Computed values

Q: What does PBEsol on HSE06 geometries give for a substitutional Se dopant (Se(Si)) in silicon (charge +1, spin 1/2, about Td symmetry, nucleus: Si with 4 Si at 2.34 to 2.36 Å, 2.34 Å from the atom with the most spin, mean of 12 alike)?
A: The net spin within the atom's Voronoi cell is 0.009 electrons.